Simulation summary

compound; space group; case; method; calculated energy band gap [eV]; observed
O3 Ru1 Ti1; R3c; -; GLLB-SC; 1.24; -
Ba2 O6 Sn1 Ti1; Fm-3m; -2% uniaxial strain parallel to [001]; WC; 2.85; -
ferroelectric lithium tantalate; R3c; -; HSE06@PBE; 5.66; band gap = 4.7 eV
Hf1 Nb1 O8 Zr2; P-4m2; -3% biaxial strain parallel to (110); PBE; 0.00; -